According to PET-OMAD-S (machine-learned potential), Al2AsSb [Pmn21] has a ΘD (elastic) of 308.3 K.